Calculated properties

| Compound | Symmetry | Functional | Result |
|---|---|---|---|
| C₁₁H₁₇FN₈O₃ | P-1 | r2SCAN+rVV10 | electrons per atom (filled shells, N 2p) 3.7; band centre from the valence band top (filled shells, N 2p) -5.21 eV; electrons per atom (filled shells, F 2p) 5.2; band centre from the valence band top (filled shells, F 2p) -6.78 eV |
| C6H6LaNO8S | P-1 | r2SCAN+rVV10 | elastic constant (C44) 21.0 GPa; elastic constant (C55) 12.9 GPa; elastic constant (C66) 7.6 GPa; elastic constant (C14) -3.5 GPa; elastic constant (C15) 1.4 GPa; elastic constant (C16) -1.8 GPa |
| Sc2Zn5Al | Amm2 | r²SCAN | nearest neighbours (Zn–Zn) 2.65 Å; nearest neighbours (Zn–Al) 2.66 Å; nearest neighbours (Sc–Zn) 2.82 Å |
| C16H12Cd3N2O16 | P-1 | r2SCAN+rVV10 | shear modulus 15.3 GPa; Young's modulus 39.6 GPa; Poisson ratio 0.30; density 2.79 g/cm³; hydrostatic bulk modulus 28.5 GPa; universal anisotropy index 3.6 |
| thallium hafnium telluride Tl₄HfTe₄ | R-3 | r2SCAN+rVV10 | computed band gap 0.58 eV |
| cesium sodium cadmium fluoride Cs₃NaCd₂F₉ | P-3m1 | r²SCAN | formation energy -2.62 eV per atom |
| intermetallic YZr₂Zn₂ | Cmcm | r²SCAN | resistivity times mean free path along worst axis 40.4 ×10⁻¹⁶ Ω m² |
| Ag2ICl2 | Immm | r2SCAN+rVV10 | wavelength (dip in reflectance) 420 nm; reflectance (dip in reflectance) 6 % |
| intermetallic Ca₂Zn₅Al₃ | P-4m2 | r²SCAN | states at the Fermi level 0.39 per eV per atom |
| Na₃Sr(BO₃)₂ | P-3m1 | r²SCAN | interband ε2 (0.5 eV) 0.00; interband ε2 (0.75 eV) 0.00; interband ε2 (1 eV) 0.27; interband ε2 (1.25 eV) 2.7; interband ε2 (1.5 eV) 1.5; interband ε2 (2 eV) 0.34 |
| Cs₂VO(P₂O₇) | Pnma | r2SCAN+U | electron density of states mass 8.9 m_e; effective density of conduction states at 300 K 6.7e+20 per cm³; distance to the next conduction band of its spin 0.00 eV; distance to the conduction bottom of the other spin 0.71 eV; hole mass 12 m_e; hole density of states mass 6.8 m_e |
| TlGdP₂S₆ | P2₁ | r2SCAN+rVV10 | field gradient Vzz (Tl) 4.44 ×10²¹ V/m²; field gradient's asymmetry (Tl) 0.87; field gradient Vzz (Gd) -7.20 ×10²¹ V/m²; field gradient's asymmetry (Gd) 0.91; quadrupole coupling size (Gd) 221 MHz; highest NQR line (Gd) 125 MHz |